ScV4Al8 [I4/mmm], neutral Al monovacancy (v_Al) (12-fold site), 26-atom supercell, elemental reference states by DFT-r2SCAN → defect formation energy 3.1 eV
CdI2-type hafnium(IV) telluride, neutral Hf monovacancy (VHf), Hf-rich case, periodic cell with 27 atoms by MACE-MPA-0 (machine-learned potential) (remark: doubtful: it includes the strain energy of another functional's geometry) → defect formation energy 4.2 eV